compound, space group, case, theory, result
Ag2 S2 Sr1, I4/mmm, -, HSE06 hybrid DFT, calculated band gap 1.54 eV
Fr1 Mn1 Sb1, P4/nmm, "phosphorus atom occupying an antimony lattice site, 1 out of 8", r2SCAN meta-GGA, net spin moment of the cell 0.000 μB; largest spin moment on one atom 4.393 μB
CuAl4, I4/mmm, "neutral O interstitial, 25-atom cell, Al-rich", SevenNet-l3i5 (machine-learned potential), defect formation energy -3.23 eV
Al1 Co1 Cu1(100) surface, P2₁/m, 7.7 Å slab, r2SCAN meta-GGA, surface energy 1.90 J/m²